Simulation summary

MACE-MPA-0 (machine-learned potential) predicts that LaLuSe3 (C2/m) (remark: doubtful: it relaxed to a cell whose proportions differ from the given one's by over 8%) has a formation energy from the elements of -1.83 eV atom⁻¹. PBE+D3(BJ) predicts that SnSi3O8 (P2/m) (+1.8% shear strain between [010] and [100]) has a calculated electronic band gap of 2.87 eV. r2SCAN gives Pb3SiGe4 (P3m1) (at the lattice parameters of Sn3SiGe4) an electronic DOS in a window of about ±0.2 eV centered on the Fermi energy of 0.091 states/eV per atom. r2SCAN+rVV10 gives WSeTe (P-6m2) a formation energy from the elements of -0.30 eV atom⁻¹.